MoV3N4 (P-6m2)
functional: LAK
formation energy: -1.07 eV per atom